| compound | space group | system | functional | remark | conduction band minimum below the vacuum level [eV] | measured |
|---|---|---|---|---|---|---|
| 1T-platinum diselenide | - | 2D sheet, 1L nanosheet | DFT-PBEsol | - | 4.3 | - |
| Nb2O5 | Pmmn | (010) surface, 19.5 Å film | HSE06@PBE | - | 3.8 | Nb2O5 (phase not stated): electron affinity = 4.25 eV (from conduction band minimum versus vacuum) |
| Hg5Se4Te | I-4m2 | (100) surface, 6.6 Å film | DFT (r2SCAN) | - | 4.5 | - |
| Al3PAs2 | P3m1 | (11-20) surface, 9.9 Å film | rev-vdW-DF2 | - | 4.7 | - |
| InGa2As2Bi | P3m1 | (11-20) surface, 8.6 Å film | DFT-PBE | - | 4.0 | - |
| orthorhombic Li2HOI | Pnma | (001)-oriented surface, 13.0 Å thick film | PBE+D4 | - | 1.9 | - |
| monoclinic ordered Mo0.5W0.5S2 | C2/m | 2D sheet, 1L nanosheet | vdW-DF-C09 | - | 4.1 | - |
| InBiSb2Te6 | - | 2D sheet | DFT-PBE | doubtful | 4.7 | - |
| orthorhombic In2GaP3 | Imm2 | (010)-oriented surface, 12.1 Å thick film | rSCAN | - | 3.9 | - |
| Mg3STe2 | P-3m1 | (11-20) surface, 10.0 Å film | DFT-PBEsol | - | 4.2 | - |
| orthorhombic TiGeO4 | Cmmm | (010)-oriented surface, 16.3 Å thick film | vdW-DF2 | - | 6.9 | - |
| hexagonal CsInO2 | P6_3/mmc | (11-20)-oriented surface, 6.8 Å thick film | LAK | - | 1.8 | - |